DFT results

When Te at the I position (TeI) in Na2ZrI6 (sodium zirconium iodide) (R-3, no. 148) is calculated with the study of a defect (r2SCAN+rVV10, against HSE06's band edges), the classical capture barrier is 0.19 eV, the defect formation energy at mid-gap under the most favorable growth conditions is 1.59 eV and the emission peak energy is 0.71 eV.